| crystal | space group | system | method | result |
|---|---|---|---|---|
| α-aluminum(III) oxide | - | oxygen-site phosphorus | DFT-HSE06 | nearest-neighbour distance dNN of P (neighbour: O), charge +3 1.65 angstrom; magnitude of the P displacement from its lattice site for defect charge +3 1.30 angstrom; nearest-neighbour distance dNN of P (neighbour: O), charge +1 1.82 angstrom; magnitude of the P displacement from its lattice site for defect charge +1 0.40 angstrom; nearest-neighbour distance dNN of P (neighbour: Al), charge 0 2.11 angstrom; magnitude of the P displacement from its lattice site for defect charge 0 0.18 angstrom |
| ceria (CeO2) | Fm-3m | P on Ce's site | DFT-r2SCAN | nearest-neighbour distance dNN of P (neighbour: O), charge +1 1.57 angstrom; magnitude of the P displacement from its lattice site for defect charge +1 0.00 angstrom |